Formula	Symmetry	Functional	Computed smallest valence-to-conduction band separation at the same k-point [eV]
InTeI	Pmmn	HSE	0.90